Simulation summary

Ta2Nb3Pt in Cmmm by PBEsol (remark: doubtful: the cell and its end members may not have kept one structure) => energy of mixing from Nb5Pt and Ta5Pt in the Cmmm structure 14.62 meV/atom
Ta4NbPt in Amm2 by r2SCAN (remark: doubtful: the cell and its end members may not have kept one structure) => energy of mixing from Nb5Pt and Ta5Pt in the Cmmm structure -11.89 meV/atom